First-principles data

- trigonal Sr₂GeO₃ [#147]: r²SCAN mass density 4.89 g cm⁻³, cohesive energy of the solid 5.21 eV per atom
- hexagonal InW₃O₃ [#194]: the learned potential PET-MAD, at its own relaxed structure and not DFT's equilibrium volume predicted by a machine-learned interatomic potential 15.68 Å³/atom, MLIP formation energy (MLIP-relaxed structures) -0.589 eV per atom, formation energy with respect to competing phases, with relaxations and energies from the same ML interatomic potential 764 meV per atom
- orthorhombic YAl₃N₄ [#31]: r²SCAN net magnetization 0.00 Bohr magnetons per atom
- orthorhombic BaNb₂Co₂As₄ [#53]: r2SCAN+rVV10 mean atomic volume 22.1 Å³/atom
- hexagonal CdGa₂Bi₂Se [#186]: r2SCAN+rVV10 mass density 6.80 g cm⁻³, formation energy with respect to competing phases 21 meV per atom, cohesive energy of the solid 2.75 eV per atom, electronic density of states at the Fermi level N(EF) 0.01 per eV per atom
- orthorhombic Ti₂TaO₂N₃(110) slab [#63]: r²SCAN E_surf 1.02 J/m^2
- orthorhombic Cs₂CoO₃ [#63]: r²SCAN net magnetization 0.00 Bohr magnetons per atom
- tetragonal MnFe₂GaN₄ [#82]: r²SCAN mass density 5.41 g cm⁻³, cohesive energy of the solid 4.59 eV per atom, electronic density of states at the Fermi level N(EF) 0.213 per eV per atom
- tetragonal La₂AlSe₅ [#123]: r2SCAN+rVV10 enthalpy of formation -1.62 eV per atom
- tetragonal BaYCu₂O₅(112) slab [#123]: r²SCAN E_surf 1.04 J/m^2
- hexagonal CuIrO₂ [#187]: r²SCAN mass density 11.27 g cm⁻³, formation energy with respect to competing phases 228 meV per atom, cohesive energy of the solid 4.69 eV per atom, electronic density of states at the Fermi level N(EF) 0.67 per eV per atom
- tetragonal CaLa₂Te₄ [#122]: r²SCAN mass density 6.02 g cm⁻³, formation energy with respect to competing phases 29 meV per atom, cohesive energy of the solid 4.59 eV per atom
- tetragonal MgCo₂P₂ [#139]: r2SCAN+rVV10 theoretical electronic band gap 0.00 eV
- tetragonal Co₃Pd₄ [#139]: r²SCAN mass density 10.73 g cm⁻³, formation energy with respect to competing phases 27 meV per atom, cohesive energy of the solid 4.36 eV per atom, electronic density of states at the Fermi level N(EF) 1.00 per eV per atom
- orthorhombic Mo₄CP₂ [#55]: r²SCAN mass density 7.96 g cm⁻³, formation energy with respect to competing phases 98 meV per atom, cohesive energy of the solid 5.64 eV per atom, electronic density of states at the Fermi level N(EF) 0.63 per eV per atom
- monoclinic CaMgFeTe₃ [#11]: r²SCAN enthalpy of formation -0.97 eV per atom
- orthorhombic MnPoO₃ [#62], transition: Néel: HSE06 fit to orders Néel temperature in the mean-field approximation from a fit to HSE06 energies of magnetic configurations 111 K, paramagnetic Curie temperature θp by energy-mapping analysis with HSE06 -125 K, magnon bandwidth W from a fit to HSE06 energies of magnetic configurations 12 meV, magnon velocity from HSE06 energy mapping 4.4 km/s
- Ti6NbGa [Amm2]: GGA-PBEsol mean atomic volume 16.4 Å³/atom
- LiNdBe2F8 [P21], (120) surface: r²SCAN (remark: perhaps lowered by a distortion) E_surf 0.49 J/m^2
- trigonal GeIr₂O₆ [#162]: r²SCAN enthalpy of formation -0.96 eV per atom
- tetragonal Rb₂AgFeCl₆ [#87]: r2SCAN+U+rVV10 mass density 3.56 g cm⁻³, formation energy with respect to competing phases -21 meV per atom
- orthorhombic Cr₂RuSb₆ [#58]: r2SCAN+rVV10 enthalpy of formation -0.14 eV per atom
- orthorhombic ZrO₂ [#62], NM calculation: r2SCAN+rVV10 enthalpy of formation -3.78 eV per atom; vs expt.: ZrO2 (phase not stated): formation enthalpy -1097 kJ/mol (298 K)
- monoclinic LaTi₃O₆ [#14]: r2SCAN+U mass density 5.19 g cm⁻³, formation energy with respect to competing phases 21 meV per atom
- tetragonal ordered Ta₀.₂₅Nb₀.₇₅BeB(110) slab [#101]: r²SCAN E_surf 3.88 J/m^2
- tetragonal Fe₄CoB₃(102) slab [#140]: GGA-PBEsol WF 4.90 eV
- hexagonal VO [#194]: r2SCAN+U shear modulus 107 GPa, Young modulus 269 GPa
- orthorhombic YBiHfO₅ [#19]: r2SCAN+rVV10 mass density 8.20 g cm⁻³, formation energy with respect to competing phases 12 meV per atom, cohesive energy of the solid 6.59 eV per atom
- monoclinic CaMgRh₂O₅ [#12]: r²SCAN mean atomic volume 10.7 Å³/atom
- orthorhombic CuSiO₃ [#51]: r2SCAN+U mass density 3.67 g cm⁻³, formation energy with respect to competing phases 50 meV per atom
- triclinic Cu₂Ti₂O₅ [#2]: r²SCAN enthalpy of formation -2.32 eV per atom
- rhombohedral HfZn₃ [#166]: r²SCAN mass density 9.73 g cm⁻³, cohesive energy of the solid 2.91 eV per atom, electronic density of states at the Fermi level N(EF) 0.539 per eV per atom